Q: What does PBEsol give for the magnesium copper phosphide MgCu4P2 in P42/mnm, No. 136?
A: The formation energy per atom is -0.26 eV atom⁻¹.

Task: estimate the LDA result for Mo2IrCo5 intermetallic in Amm2, No. 38 (remark: doubtful: it includes the strain energy of another functional's geometry).
Answer: formation energy per atom -0.16 eV atom⁻¹

Task: estimate the HSE06 result for the magnesium mercury zinc telluride MgHgZn2Te4 in Aem2, No. 39.
Answer: formation energy per atom -0.62 eV atom⁻¹

Q: What does MACE-MPA-0 (machine-learned potential) give for In5Ga2SbN8 in P3m1, No. 156?
A: The formation energy per atom is 0.04 eV atom⁻¹.

Q: What does SevenNet-l3i5 (machine-learned potential) give for Ta2Ni3 intermetallic in P4/nmm, No. 129?
A: The formation energy per atom is -0.30 eV atom⁻¹.

Q: What does r²SCAN give for Cu3IrGa8 intermetallic in Pm-3m, No. 221?
A: The formation energy per atom is -0.18 eV atom⁻¹.

Q: What does MS2 give for MnPdGa2 intermetallic in P4/mmm, No. 123 (remark: not the ground state)?
A: The formation energy per atom is -0.43 eV atom⁻¹.

Task: estimate the optPBE-vdW result for In4NP2As in P3m1, No. 156.
Answer: formation energy per atom -0.02 eV atom⁻¹

Task: estimate the PBEsol result for the scandium bismuth sulfide ScBiS in P4/nmm, No. 129.
Answer: formation energy per atom -0.95 eV atom⁻¹

Task: estimate the HSE06 result for cubic GeTiO3.
Answer: formation energy per atom -2.04 eV atom⁻¹

Q: What does HSE06+D3(BJ) give for hafnium(IV) selenide in Pa-3, No. 205?
A: The formation energy per atom is -1.24 eV atom⁻¹.

Task: estimate the HSE06 result for W2Mo5Co intermetallic in Pmmm, No. 47.
Answer: formation energy per atom 0.06 eV atom⁻¹

Q: What does r²SCAN+rVV10 give for HfSSe in Pm, No. 6?
A: The formation energy per atom is -1.72 eV atom⁻¹.

Q: What does optPBE-vdW give for C4H4AlI3N2 in P-1, No. 2 (remark: doubtful: it includes the strain energy of another functional's geometry)?
A: The formation energy per atom is -0.34 eV atom⁻¹.

Q: What does HSE06 give for CaPt4Ag intermetallic in F-43m, No. 216?
A: The formation energy per atom is -0.61 eV atom⁻¹.

Q: What does MS-B86bl give for the lithium scandium aluminum oxide Li2ScAlO4 in R-3m, No. 166 (remark: doubtful: it includes the strain energy of another functional's geometry)?
A: The formation energy per atom is -2.56 eV atom⁻¹.

Q: What does SCAN give for ScRh4Al3 intermetallic in Pmmm, No. 47 (remark: doubtful: it includes the strain energy of another functional's geometry)?
A: The formation energy per atom is -1.25 eV atom⁻¹.

Task: estimate the r²SCAN+rVV10 result for TiNiGe4 in F222.
Answer: formation energy per atom -0.03 eV atom⁻¹

Task: estimate the PET-OMAD-S (machine-learned potential) result for AuAg2Sn4 intermetallic in C2/m, No. 12.
Answer: formation energy per atom -0.09 eV atom⁻¹

Q: What does mBEEF give for the lead tin sulfide PbSn2S3 in P-3m1, No. 164?
A: The formation energy per atom is -0.39 eV atom⁻¹.

Task: estimate the r²SCAN+rVV10 result for SnPb7Se4Te4 in Pm, No. 6.
Answer: formation energy per atom -0.55 eV atom⁻¹

Task: estimate the r²SCAN result for Ni2TaAl intermetallic in P4/mmm, No. 123.
Answer: formation energy per atom -0.44 eV atom⁻¹

Task: estimate the LDA result for Ni2Cu4Al intermetallic in C2/m, No. 12 (remark: doubtful: it includes the strain energy of another functional's geometry).
Answer: formation energy per atom -0.14 eV atom⁻¹

Q: What does r²SCAN+D3(BJ) give for As2S2Se in R-3m, No. 166?
A: The formation energy per atom is -0.09 eV atom⁻¹.

Q: What does PBEsol give for the tantalum nickel germanide TaNiGe in Pnma, No. 62?
A: The formation energy per atom is -0.50 eV atom⁻¹.

Task: estimate the vdW-DF3-opt1 result for the magnesium zinc carbide MgZnC in P-43m, No. 215.
Answer: formation energy per atom 0.37 eV atom⁻¹

Q: What does LAK give for the copper chromium telluride CuCrTe2 in Cm, No. 8 (remark: not the ground state; doubtful: it includes the strain energy of another functional's geometry)?
A: The formation energy per atom is -0.25 eV atom⁻¹.

Task: estimate the r²SCAN result for NiGa3 in P42/mnm.
Answer: formation energy per atom -0.17 eV atom⁻¹

Task: estimate the r²SCAN result for PbSn4Te5 in R-3m.
Answer: formation energy per atom -0.31 eV atom⁻¹

Task: estimate the r²SCAN+rVV10 result for trinickel tetrasulfide in R-3m, No. 166.
Answer: formation energy per atom -0.37 eV atom⁻¹
When Ni3S4 (Fd-3m) is measured, the formation enthalpy is -301.2 kJ/mol (298 K).

Q: What does HSE06+D3(BJ) give for C2N2O3 in Pnma, No. 62?
A: The formation energy per atom is 0.57 eV atom⁻¹.

Q: What does r²SCAN+rVV10 give for Zr3TiV2Ge4 in Amm2?
A: The formation energy per atom is -0.71 eV atom⁻¹.